* double perovskite La2MgSnO6: r2SCAN+rVV10, averaged at 300 K mean hole mass 1.83 mₑ
* zinc-blende carborundum: r2SCAN, averaged at 300 K, over all directions mean hole mass 0.65 mₑ [measured: hole mass 0.45 m_e (3C)]
* Mg4ZnO5 [C2/m, no. 12]: r2SCAN, averaged at 300 K, over all directions mean hole mass 1.80 mₑ
* RaInAlSe4 [P4/nbm, no. 125]: r2SCAN+rVV10, without spin-orbit coupling, averaged at 300 K, over all directions mean hole mass 1.06 mₑ
* barium orthothiosilicate (Ba2SiS4) [Pnma, no. 62]: r2SCAN, averaged at 300 K, over all directions mean hole mass 1.48 mₑ
* Ho3CrO6 [R-3]: r2SCAN+rVV10, without spin-orbit coupling, averaged at 300 K, over all directions mean hole mass 6.55 mₑ
* Cu3SnP7 [P21/m]: r2SCAN, without spin-orbit coupling, averaged at 300 K, over all directions mean hole mass 0.57 mₑ
* MgZnSi2P4 [I-4, no. 82]: r2SCAN+rVV10, averaged at 300 K mean hole mass 0.53 mₑ
* Ba2Lu2O5 [Pbam, no. 55]: r2SCAN, averaged at 300 K, over all directions mean hole mass 6.39 mₑ
* Bi(N3)3 [P-1]: r2SCAN+rVV10, averaged at 300 K mean hole mass 1.24 mₑ
* RbY2CuS4 [Cmcm, no. 63]: r2SCAN+rVV10, without spin-orbit coupling, averaged at 300 K, over all directions mean hole mass 0.99 mₑ
* Cu2MgSiTe4 [I-42m, no. 121]: r2SCAN+rVV10, without spin-orbit coupling, averaged at 300 K, over all directions mean hole mass 0.53 mₑ